antipolar orthorhombic (Pbca) HfO2, clamped to the polar phase's (011) plane at +2% biaxial strain, in its own lowest orientation
functional: r2SCAN+rVV10
remark: not checked against measurements
min(apc, bpc, cpc): 4.996 angstrom
intermediate pseudo-cubic cell parameter: 5.067 angstrom
max(apc, bpc, cpc): 5.336 angstrom

monoclinic (P21/c) Hf0.75Zr0.25O2 with Ba on 3.12% of the cation sites and compensating vacancies on 1.56% of the O sites, stress-free, one quasi-random Hf23Zr8BaO63 cell
functional: LDA
remark: not checked against measurements
min(apc, bpc, cpc): 5.058 angstrom
intermediate pseudo-cubic cell parameter: 5.177 angstrom
max(apc, bpc, cpc): 5.227 angstrom

monoclinic (P21/c) Hf0.5Zr0.5O2 with La on 6.25% of the cation sites and compensating vacancies on 1.56% of the O sites, clamped to the polar phase's (111) plane at +2% biaxial strain, in its own lowest orientation, one quasi-random Hf15Zr15La2O63 cell
functional: r²SCAN
remark: not checked against measurements
min(apc, bpc, cpc): 5.008 angstrom
intermediate pseudo-cubic cell parameter: 5.172 angstrom
max(apc, bpc, cpc): 5.353 angstrom

antipolar orthorhombic (Pbca) Hf0.5Zr0.5O2 with C on 6.25% of the cation sites, stress-free, one quasi-random Hf15Zr15C2O64 cell
functional: r²SCAN
remark: not checked against measurements
min(apc, bpc, cpc): 5.041 angstrom
intermediate pseudo-cubic cell parameter: 5.088 angstrom
max(apc, bpc, cpc): 5.239 angstrom

tetragonal (P42/nmc) Hf0.5Zr0.5O2 with Ba on 9.38% of the cation sites and compensating vacancies on 4.69% of the O sites, stress-free, one quasi-random Zr15Hf14Ba3O61 cell
functional: PBEsol
remark: not checked against measurements; the tetragonal cell is distorted, and is tetragonal only on average
min(apc, bpc, cpc): 5.151 angstrom
intermediate pseudo-cubic cell parameter: 5.153 angstrom
max(apc, bpc, cpc): 5.155 angstrom

monoclinic P21/c HfO2 with 3.12% cation-site Sr doping and 1.56% of O sites vacant for charge compensation, σ = 0, single SQS configuration, Hf31SrO63
functional: r²SCAN
remark: not checked against measurements
min(apc, bpc, cpc): 5.124 angstrom
intermediate pseudo-cubic cell parameter: 5.197 angstrom
max(apc, bpc, cpc): 5.305 angstrom

monoclinic (P21/c) Hf0.5Zr0.5O2 with Al on 3.12% of the cation sites, Sc on 3.12% of the cation sites and compensating vacancies on 1.56% of the O sites, stress-free, one quasi-random Hf15Zr15AlScO63 cell
functional: LDA
remark: not checked against measurements
min(apc, bpc, cpc): 5.069 angstrom
intermediate pseudo-cubic cell parameter: 5.142 angstrom
max(apc, bpc, cpc): 5.216 angstrom

monoclinic P21/c Hf0.5Zr0.5O2 with 12.5% cation-site Ga doping and 3.12% of O sites vacant for charge compensation, εxx = εyy = 0% referred to the polar phase's (111) plane, this phase's own lowest-energy orientation, one SQS realization, Hf14Zr14Ga4O62
functional: r²SCAN
remark: not checked against measurements; the monoclinic phase is strongly distorted
min(apc, bpc, cpc): 5.074 angstrom
intermediate pseudo-cubic cell parameter: 5.157 angstrom
max(apc, bpc, cpc): 5.396 angstrom

ZrO2:Y,Ta (6.25 and 6.25 cat%, respectively) in the monoclinic P21/c phase, εxx = εyy = -2% referred to the polar phase's (001) plane, this phase's own lowest-energy orientation, one SQS realization, Zr28Y2Ta2O64
functional: r2SCAN+rVV10
remark: not checked against measurements
min(apc, bpc, cpc): 4.967 angstrom
intermediate pseudo-cubic cell parameter: 5.168 angstrom
max(apc, bpc, cpc): 5.363 angstrom

Ba-doped, O-deficient tetragonal Hf0.5Zr0.5O2 (P42/nmc) with Ba on 6.25% of cation sites and compensating vacancies on 3.12% of O sites, σ = 0, single SQS configuration, Hf15Zr15Ba2O62
functional: PBEsol
remark: not checked against measurements; the tetragonal cell is distorted, and is tetragonal only on average
min(apc, bpc, cpc): 5.108 angstrom
intermediate pseudo-cubic cell parameter: 5.129 angstrom
max(apc, bpc, cpc): 5.188 angstrom

tetragonal (P42/nmc) Hf0.5Zr0.5O2 with Cr on 12.5% of the cation sites and compensating vacancies on 3.12% of the O sites, stress-free, one quasi-random Hf14Zr14Cr4O62 cell
functional: r²SCAN
remark: not checked against measurements; the tetragonal cell is distorted, and is tetragonal only on average
min(apc, bpc, cpc): 5.052 angstrom
intermediate pseudo-cubic cell parameter: 5.075 angstrom
max(apc, bpc, cpc): 5.154 angstrom

Ge-doped tetragonal ZrO2 (P42/nmc) with 6.25% of the cation sites substituted, εxx = εyy = 0% referred to the polar phase's (111) plane, this phase's own lowest-energy orientation, one SQS realization, Zr30Ge2O64
functional: LDA
remark: not checked against measurements
min(apc, bpc, cpc): 5.017 angstrom
intermediate pseudo-cubic cell parameter: 5.036 angstrom
max(apc, bpc, cpc): 5.131 angstrom